First-principles data

At the hybrid DFT (HSE06) level, neutral selenium on the gallium site in a sheet of GaNi5Se2 (calculated in a cell of 32 atoms) shows a work function Φ of 4.82 eV.
According to vdW-DF-cx, the (110) surface plane of La3Ba (space group P4/mmm, tetragonal) (13.1 Å thick film) has a work function Φ of 1.40 eV.
At the DFT (PBEsol) level, the (100) surface plane of Al8Nb3 (space group C2/m, monoclinic) (4.6 Å thick film) shows a work function Φ of 4.06 eV.
At the BEEF-vdW level, the (100) surface plane of Co3RhMn4 (space group I4/mmm, tetragonal) (8.1 Å thick film) shows a work function Φ of 4.73 eV.